Calculated properties

DFT-LDA run on SnGeSeTe [P2₁/m], -1% strain applied along the [010] axis finished: volume = 26 Å³/atom
LMBJ run on LuScTa₂O₈ [C2] finished: hole conductivity effective mass (directional harmonic mean) = 3.106 m_e
r2SCAN meta-GGA run on Al₃PAs₂ [P3m1], pressure: 1.5 GPa (remark: without LO-TO splitting) finished: maximum zone-center phonon frequency (no LO-TO splitting) = 444 cm⁻¹
r2SCAN meta-GGA run on Zn₆TeS₄Se [Cm] finished: hole conductivity effective mass (directional harmonic mean) = 0.435 m_e
r2SCAN+rVV10 run on In₂Br₄ICl [Cm] (remark: doubtful) finished: electron band mass = 0.93 m_e
r2SCAN+rVV10 run on MnNbPt2 [P4/mmm] finished: density of electronic states g(E) within roughly 0.2 eV on either side of the Fermi level = 0.303 states/eV per atom, average band velocity magnitude at EF = 4.957 10⁵ m/s, degree of spin polarisation around EF = -60.18 %, largest on-site spin moment = 3.312 μB
HSE06 hybrid DFT run on MgIn2Se4 [I-42m], +1.6% biaxial strain in the (110) plane finished: calculated minimum direct band gap = 1.892 eV, energy difference ΔE with respect to the unstrained lattice = 3.072 meV atom⁻¹, mean biaxial stress (tension positive) = 1.041 GPa
HISS run on TiNbCuAl₃ [R3m] finished: volume = 15 Å³/atom